DFT results

According to r²SCAN+rVV10, triclinic Y6RuI10 (P-1, #2) has a first-neighbor distance r(Y–Ru) of 2.52 Å and a first-neighbor distance r(Y–I) of 2.98 Å.
According to r²SCAN, tetragonal TiNbVZn (P4mm, #99) has a first-neighbor distance r(Nb–V) of 2.69 Å and a first-neighbor distance r(Ti–Zn) of 2.73 Å.
At the r²SCAN level, monoclinic La2C2S (C2/c, #15) shows a first-neighbor distance r(C–C) of 1.31 Å, a first-neighbor distance r(La–C) of 2.50 Å and a first-neighbor distance r(La–S) of 3.02 Å.
At the r²SCAN level, hexagonal DyPdPb (P-62m, #189) shows a first-neighbor distance r(Pd–Pb) of 2.84 Å and a first-neighbor distance r(Dy–Pd) of 3.06 Å.
At the r²SCAN level, Fe5Co3 (Pmmm) shows a first-neighbor distance r(Fe–Co) of 2.45 Å and a first-neighbor distance r(Fe–Fe) of 2.46 Å.
At the r²SCAN level, orthorhombic Zr6In5Ga (Immm, #71) shows a first-neighbor distance r(Zr–Ga) of 2.99 Å, a first-neighbor distance r(Zr–In) of 3.05 Å and a first-neighbor distance r(In–In) of 3.07 Å.
According to r²SCAN, ScV5Ge5 (C2/m) has a first-neighbor distance r(V–Ge) of 2.45 Å, a first-neighbor distance r(Ge–Ge) of 2.49 Å and a first-neighbor distance r(Sc–Ge) of 2.65 Å.
According to r²SCAN, tetragonal Rb2KOsO4 (I4/mmm, #139) has a first-neighbor distance r(Os–O) of 1.84 Å, a first-neighbor distance r(K–O) of 2.69 Å and a first-neighbor distance r(Rb–O) of 2.98 Å.